DFT results

| Compound | Symmetry | System | Method | Remark | Result |
|---|---|---|---|---|---|
| amorphous HfO2 with 6.7 OH per nm² | - | reaction [C5H7O2]* + HfCp(NMe2)3 → NMe2* + [C5H7O2]Hf(C5H5)(NMe2)2* (HfCp(NMe2)3 = (cyclopentadienyl)tris(dimethylamido)hafnium) at a full inhibitor layer of acetylacetone (enol) (bound by Hacac + OH* → C5H7O2* + H2O; 3.3 per nm²), 1.19 nm² cell | r²SCAN+rVV10 | not checked against measurements; one patch of a glass that a learned potential made | adsorbed-product state energy with respect to the isolated reactants 0.45 eV |
| TiBr4/Al(CH3)3 thermal ALD of Al3Ti (TiBr4 dosed first) on Al-terminated Al3Ti(110) | - | doses: 10 Pa for 2 s then 100 Pa for 10 s, with 5 s purges | a mean-field microkinetic model on r²SCAN+rVV10//rev-vdW-DF2 (worse than guessing on published processes) | this model missed its lab check; saturation is unsure, as dense layers rebuild the surface; no growth of Al3Ti, with solid TiC favoured; that may be false, as this functional puts deposition too far uphill; not yet steady | net Al deposition per ALD cycle at 100 °C 0.00 atoms/nm²; net Ti deposition per ALD cycle at 100 °C 0.00 atoms/nm² |
| P42/nmc tetragonal ZrO2, Ca on 3.12% of cation sites, compensating O vacancies on 1.56% of O sites | - | epitaxial constraint: polar phase (111), biaxial strain +3%, orientation of lowest energy for this phase, 1 SQS, Zr31CaO63 | r²SCAN+rVV10 | this method missed its lab check; the tetragonal cell is distorted, and is tetragonal only on average | energy relative to the polar orthorhombic Pca2_1 film -1.3 meV per formula unit |
| 4-layer MoS2 slab with the stacking sequence AbA/BcB/CaC/BcB | - | stacking listed bottom to top, anions in uppercase | r²SCAN+rVV10 | - | cell parameter a (kept at the isolated-layer value) 3.171 Å; ΔV (top vacuum − bottom vacuum) -56.0 mV; out-of-plane 2D polarization (positive upward) -0.496 pC/m |
| TiN(111), with a full layer of O in the places of the next N, and H on one O in three | - | surface O atom (bonded to 3 Ti, and to Hf of the adsorbate; 0.1 Å above the adsorbate-free surface's top heavy atom) beside intact adsorbed Hf(OMe)4, coverage 1.08 per nm² | r²SCAN ΔSCF on r²SCAN+rVV10 geometries | its lab check passed, but had no case like this; an idealized termination | binding energy Eb of the oxygen 1s level with respect to the Fermi energy after calibration to one experimental line 530.96 eV |
| AlMe2Cl adsorbed on bare bixbyite In2O3(111) | - | coverage 0.56 per nm², intact | HSE06-D3//r²SCAN+rVV10 | not checked against measurements | adsorption energy relative to half a free dimethylaluminum chloride molecule, [AlMe2Cl]2 -2.49 eV |
| gas-phase dissociation Ir(C5Me5)⁻ → Ir⁻ + C5Me5 | - | - | ωB97M-V//ωB97X-D3(BJ) | not checked against measurements | D(0 K) 2.47 eV |
| product complex of the gas-phase reaction Si(CH3)3(NHSi(CH3)3) + HOSiH2OSiH2OH → Si(CH3)3(OSiH2OSiH2OH) + Si(CH3)3(NH2) | - | singlet; path: proton relay through the neighboring OH; second reactant: a molecular model of a pair of neighbouring silanols; surface modeled: silica | PW6B95-D3(BJ)//ωB97X-D3(BJ) | not checked against measurements | 298 K enthalpy referenced to the isolated reactants -101.0 kJ/mol |
| (10-14) CoCl2 surface | - | reaction Co(PEt3)2* + 2 Cl* → Co vacancy + CoCl2(PEt3)2(g) at a top Co atom (originally bonded to 5 Cl), surface area of 1.49 nm² per cell | rev-vdW-DF2//r²SCAN+rVV10 | not checked against measurements; another spin state is close in energy; crowded by its periodic images; its electronic state is in doubt | desorption energy of the etching product 1.48 eV |
| O2 adsorption complex on clean Cu(111) | - | adsorbed as the whole molecule, 1.14 per square nanometre | rev-vdW-DF2 | - | d_min(O_ads-Cu_surf) 1.92 Å |
| MoO2Br adsorbed on Mo(110) | - | - | r²SCAN+rVV10//rev-vdW-DF2 | the same calculation in rev-vdW-DF2 missed its lab check; some starts fell apart, so it may be short-lived | adsorption energy ΔE_ads (exothermic negative) -6.07 eV; formation energy referenced to solid Mo and gas-phase HBr, H2O and H2 -4.20 eV |
| diamond cubic Si | #227 | boron-iron pair (B_{Si}–Fe_{i}), charge +1, spin 2, about Cs symmetry, nucleus: B with 4 Si at 2.10 to 2.17 Å and 1 Fe at 2.17 Å, part of the defect, 2.17 Å from the atom with the most spin | PBEsol on HSE06 geometries | - | isotropic ¹¹B hyperfine coupling constant -2.67 MHz; ¹¹B anisotropic hyperfine constant b (A∥ = a + 2b) 0.47 MHz; nuclear quadrupole coupling constant of ¹¹B -0.55 MHz; integrated spin magnetization in the atom's Voronoi volume 0.094 electrons |
| V_O in a-InGaZnO4 (cooling rate 3 K/ps) | - | independent structural model 3 with 168 atoms | HISS + transition-state theory with r²SCAN prefactors | a learned potential made the glass; not checked against measurements | defect diffusivity at 100 °C in charge state +2, as log10(D in cm²/s) -21.8; defect diffusivity at 200 °C in charge state +2, as log10(D in cm²/s) -17.3; defect diffusivity at 300 °C in charge state +2, as log10(D in cm²/s) -14.4; defect diffusivity at 400 °C in charge state +2, as log10(D in cm²/s) -12.4 |
| Zn-site-doped ZnO (P63mc, [Sr]/([Sr]+[Zn]) = 6.25%, N_Sr = 2.6×10²¹ cm⁻³) | - | periodic charge-neutral doping, pristine r2SCAN lattice constants, SOC not included | r2SCAN | not checked against measurements | doped-to-undoped conduction band velocity ratio at the filling level for one electron per dopant, corrected for supercell band folding 1.02; fraction of spectral weight remaining in the unfolded conduction band at the one-electron-per-dopant filling level 88 %; Sr-projected weight of the conduction band at the EF expected for one electron per dopant 1.1 %; site-projected conduction-band weight (replaced atom, before doping, at the level reached with one electron per dopant) 2.6 % |
| gaseous AlCpCl⁻ | - | singlet, rearranged, anion of: chloro(cyclopentadienyl)aluminium | ωB97X-D3(BJ) | - | Hirshfeld charge of the aluminum atom 0.03 e; Hirshfeld charge of the chlorine atom -0.43 e |
| Si segregant at the Ti-terminated Ru(0001)/TiN(111) coincidence interface | - | one solute atom per 1.01 nm², with TiN strained 0.3% and 0.3% to fit a 16:13 surface-cell match at 13.9° rotation | r2SCAN | not checked against measurements; an idealized interface, with no sites tried inside the TiN | segregation energy at the most stable site, relative to a substitutional site in bulk Ru (negative = favorable segregation) -0.61 eV |